DFT results

Compound; Case; Theory; Average nearest-neighbor distance [Å]; Shortest bond length from Tl to its first coordination sphere [Å]; Longest Tl bond length in the first coordination shell [Å]
fcc Tl; shear strain of +3% between the [001] and [110] directions; GGA-PBEsol; 3.373; 3.373; 3.445